Computed values

NiCuYGe2 (I-4m2, No. 119) by MACE-MPA-0 (machine-learned potential) -> energy of formation -0.6 eV/atom
Zn2Mg3S2Te3 (Imm2, No. 44) by BEEF-vdW -> energy of formation -0.9 eV/atom
Sn2CdPb2S5 (R-3m, No. 166) by GGA-PBEsol -> energy of formation -0.5 eV/atom
Ti2LuYO6 (P-3m1, No. 164) by GGA-PBEsol -> energy of formation -3.3 eV/atom
RhCo (P-3m1, No. 164) by GGA-PBEsol -> energy of formation 0.1 eV/atom
FeCo2Ni (P2/m) by r²SCAN (remark: doubtful: it includes the strain energy of another functional's geometry) -> energy of formation 0.0 eV/atom
Ni3PdPt4Pb4 (Cm) by SevenNet-l3i5 (machine-learned potential) -> energy of formation 0.0 eV/atom
In3Co4Y2 (P-3m1, No. 164) by r²SCAN -> energy of formation -0.1 eV/atom
Ag4HF3 (Pm-3m, No. 221) by r²SCAN -> energy of formation -0.7 eV/atom
Fe15Pd (Pm-3m, No. 221) by MACE-MPA-0 (machine-learned potential) -> energy of formation 0.0 eV/atom
CdAgSeF (P4/nmm, No. 129) by optB88-vdW -> energy of formation -1.0 eV/atom
CdAu2SiS2Se2 (Fmm2, No. 42) by MACE-MPA-0 (machine-learned potential) -> energy of formation -0.3 eV/atom
Zn2Ni4Y3 (C2/m, No. 12) by mBEEF (remark: doubtful: it includes the strain energy of another functional's geometry) -> energy of formation -0.3 eV/atom
Al4In2N3P3 (P3m1, No. 156) by N12 -> energy of formation -0.3 eV/atom
Al3Ni2 (I4/mmm, No. 139) by r²SCAN -> energy of formation -0.5 eV/atom; vs measured: Al3Ni2 (P-3m1): formation enthalpy = -282.42 kJ/mol (298 K)
Co5Nb (Cmmm, No. 65), FM by MS-PBEl (remark: doubtful: it includes the strain energy of another functional's geometry) -> energy of formation -0.1 eV/atom
Sn2NaYS4 (P2/m, No. 10) by SevenNet-l3i5 (machine-learned potential) -> energy of formation -1.0 eV/atom
Ta5B6 (Cmmm, No. 65) by r²SCAN -> energy of formation -0.8 eV/atom
YSc2BN4 (Pmmm) by PET-OMat-S (machine-learned potential) -> energy of formation -0.9 eV/atom
GaAu3Te4 (I-42m, No. 121) by GGA-PBEsol -> energy of formation -0.1 eV/atom
Zr3SiO (Cmcm, No. 63) by LDA (remark: doubtful: it includes the strain energy of another functional's geometry) -> energy of formation -1.8 eV/atom
Li2PbGeS3Se (Cm) by r²SCAN -> energy of formation -0.9 eV/atom
ZrSi3 (Pm-3m, No. 221) by HSE -> energy of formation -0.1 eV/atom
Al2Pu (P6/mmm, No. 191) by r²SCAN (remark: not the ground state; doubtful: it relaxed to a cell whose proportions differ from the given one's by over 8%) -> energy of formation -0.5 eV/atom; vs measured: Al2Pu (Fd-3m): formation enthalpy = -141.9 kJ/mol